Calculated properties

GGA-PBEsol predicts that AgCu5Sn2 (Pmm2) (+0.8% biaxial strain in the (001) plane) has a mean density of states in a window of roughly ±0.2 eV centred on EF of 0.245 states/eV per atom and an average in-plane stress (tensile positive) of 1.257 GPa.